Computed values

FeAl2Si (space group P42/mnm) by r²SCAN => V/N 14.8 Å^3/atom